DFT results

* Cs3 F4 Rb1 (Pm-3m), neutral F vacancy (next to 6 Cs), 32-atom simulation cell: HSE03 calculated largest eigenvalue gap in the neighborhood of the Fermi level 5.897 eV, calculated HOMO-LUMO gap 0.425 eV, total spin magnetic moment of the cell 1 Bohr magnetons, largest atomic spin magnetic moment 0.021 Bohr magnetons
* Al6P2NAs3 (P31m): r2SCAN meta-GGA E<sub>f</sub> -0.7 eV atom⁻¹
* HfZrS2Se2, sheet: HSE06 hybrid DFT calculated band gap 1.4 eV
* Ge1 Ni2 Si1 (P2<sub>1</sub>/m), neutral antisite Ni on the Ge sublattice, supercell size: 32 atoms, reference: pure elements: PW91 (remark: doubtful: it includes the strain energy of another functional's geometry) defect formation enthalpy ΔH<sub>f</sub> 1.1 eV
* Mg2 O8 Ti3 (P6<sub>3</sub>mc), neutral O vacancy (next to 1 Mg and 3 Ti), supercell size: 26 atoms, reference: pure elements: DFT (PBE) (remark: doubtful: it includes the strain energy of another functional's geometry) defect formation enthalpy ΔH<sub>f</sub> 6.1 eV
* Cu3Au-type TaIr<sub>3</sub>, (111)-oriented surface, t<sub>film</sub> = 6.8 Å: optB88-vdW (remark: doubtful: it includes the strain energy of another functional's geometry) surface energy σ 3.2 J m-2
* 1T-chromium ditelluride, 2D sheet, 4 layers thick: DFT-LDA electronic density of states near the Fermi level (within about 0.2 eV) 0.624 states/eV per atom, spin polarization near the Fermi level 52.30 %, largest atomic spin magnetic moment 2.550 Bohr magnetons
* Au1 Mg6 Pt1 (P-6m2): WC calculated band gap 0.0 eV
* Ca6SiCO2 (Fm-3m): DFT (PBE) (remark: doubtful: the gap is so narrow that the bands may be crossed or inverted) calculated band gap 0.1 eV
* BaSrMgWO6 (F-43m): DFT (PBE) calculated density 6.625 g cm⁻³, average nearest-neighbour interatomic distance 2.141 Å, lattice parameter a 8.095 Å, mean Ba–neighbor distance (12 nearest neighbors) 2.863 Å, mean Sr–neighbor distance (12 nearest neighbors) 2.863 Å
* Ga4P3N (P-43m): DFT (PBE) (remark: doubtful: it includes the strain energy of another functional's geometry) ΔH<sub>mix</sub> relative to GaP (F-43m) and GaN (F-43m) 141.7 meV atom⁻¹
* Fe2CuNi (P4/mmm): EAM (force field) atomic volume 12 Å3/atom
* Al1 Ga1 In2 O6 (R3), neutral antisite In on the Al sublattice, 40-atom simulation cell: DFT (PBE) calculated largest eigenvalue gap in the neighborhood of the Fermi level 1.907 eV, calculated HOMO-LUMO gap 1.907 eV
* Hf2 S1 Se1 Te4 Zr1 (Cm): r²SCAN+D3(BJ) mean Se–neighbor distance (3 nearest neighbors) 2.667 Å, mean Te–neighbor distance (3 nearest neighbors) 2.888 Å
* Al3 Cu2 Ir1 (Cmmm): r2SCAN meta-GGA electronic density of states near the Fermi level (within about 0.2 eV) 0.228 states/eV per atom
* RuCoSi2, (001) film, about 9 Å thick, with Pt for the outermost Ru: MS2 electronic density of states near the Fermi level (within about 0.2 eV) 0.611 states/eV per atom